DFT results

At the LAK on r2SCAN geometries level, an In atom (bonded to 6 O; 2.60 Å from the defect) at interstitial H (charge +1; as a hydroxyl; nearest metals In at 2.6 Å, In at 2.7 Å, Ga at 3.0 Å, Ga at 3.0 Å and Zn at 3.4 Å) in amorphous InGaZnO4 (remark: such values missed their lab check, which had only other elements; a learned potential made the glass) shows a ¹¹⁵In C_Q of -228 MHz.